Calculated properties

A sheet of MoNbTiS₆ was studied in GGA-PBEsol (remark: doubtful: the cell and its end members may not have kept one structure), where its mixing enthalpy ΔH_mix with respect to Ti₂MoS₆ and Nb₂MoS₆ in the same 2D structure equals 12.40 meV/atom.